Computed values

Sn$_{6}$C$_{5}$Ge (P3m1), $\mathrm{N_{C}}$ (site 2 of 5), x_N = 20%; vdW-DF-cx (remark: doubtful: the average over energy may be far from the value at the Fermi level itself, and can even change the other way); density of states within about 0.4 eV of the Fermi level 0.286 states/eV per atom
YScSi2O7 (C2), Sb substituting for Si, 1 in 6; r2SCAN+D3(BJ)-ATM (remark: doubtful: it includes the strain energy of another functional's geometry); substitution energy 6.81 eV
rhombohedral In$_{2}$ZnS$_{4}$; PBE+D3(BJ); mean electron mass 0.11 electron masses
ordered Ga$_{0.5}$Al$_{0.5}$P (R3m); PET-OMat-S (machine-learned potential); volume 20.9 Å³ per atom
TiVO$_{4}$ (Cmmm); MACE-MPA-0 (machine-learned potential); volume 10.6 Å³ per atom
rocksalt ScN, neutral $\mathrm{C_{i}}$, supercell of 54 atoms, under scandium-rich conditions; SevenNet-0 (machine-learned potential); defect formation energy 3.71 eV
ordered W$_{0.5}$Mo$_{0.5}$Te$_{2}$ (C2/m); HSE06@PBE; computed band gap 1.16 eV
Ir2P (Fm-3m), Se substituting for P, 1 in 8; DFT-PBE; substitution energy 2.87 eV
Sr$_{2}$BN$_{2}$Br (R$\bar{3}$m), neutral $\mathrm{V_{N}}$, supercell of 24 atoms; DFT-r2SCAN; net spin moment of the cell 1 μB; largest spin moment on one atom 0.093 μB
ordered Zn$_{0.5}$Cd$_{0.5}$O (P$\bar{4}$m2); PBE0 (remark: doubtful: it includes the strain energy of another functional's geometry); energy of mixing from CdO and ZnO in the F-43m structure 26.54 meV/atom
Sc4InN5 (I4/m), (001) surface, 4.5 Å film; rev-vdW-DF2; electron affinity 2.62 eV
ordered MoSe$_{0.5}$Te$_{1.5}$ (P3m1); rev-vdW-DF2; lattice constant a 3.476 Å; lattice constant c 13.78 Å
SnSSe (Cm); PBE+D3(BJ); computed smallest direct gap 0.738 eV
ordered KCl$_{0.5}$Br$_{0.5}$ (R$\bar{3}$m), (11$\bar{2}$0) slab, 4.4 Å thick film; DFT-PBE; surface energy 0.21 J/m²
Ga$_{2}$InScSe$_{6}$ (P$\bar{3}$m1), neutral $\mathrm{Ga_{Sc}}$, supercell size: 40 atoms, reference: pure elements; DFT-PBE; defect formation energy 2.53 eV
In$_{3}$SrLiP$_{4}$ (P$\bar{4}$3m); DFT-PBEsol; lattice constant a 6.149 Å; density 4.021 g/cm³; mean distance to the nearest neighbour 2.561 Å; mean distance from In to its 4 nearest neighbours 2.607 Å